[r²SCAN] YNb₃S₆ (P6₃/mcm, no. 193): elastic modulus c11 = 190 GPa, elastic modulus c12 = 56.7 GPa, elastic modulus c13 = 46.3 GPa, elastic modulus c33 = 155 GPa, elastic modulus c44 = 49.9 GPa
[r²SCAN] NbRu₅Si₄ (P4/mmm, no. 123): elastic modulus c11 = 502 GPa, elastic modulus c12 = 144 GPa, elastic modulus c13 = 172 GPa, elastic modulus c33 = 449 GPa, elastic modulus c44 = 68.8 GPa, elastic modulus c66 = 74.1 GPa
[r²SCAN] Sc2MnNi3 (P63/mmc): elastic modulus c11 = 234 GPa, elastic modulus c12 = 69.0 GPa, elastic modulus c13 = 78.7 GPa, elastic modulus c33 = 245 GPa, elastic modulus c44 = 45.1 GPa
[r²SCAN] Dy₂NiSn₆ (Cmmm, no. 65): elastic modulus c11 = 140 GPa, elastic modulus c12 = 37.0 GPa, elastic modulus c13 = 60.2 GPa, elastic modulus c22 = 110 GPa, elastic modulus c23 = 36.6 GPa, elastic modulus c33 = 123 GPa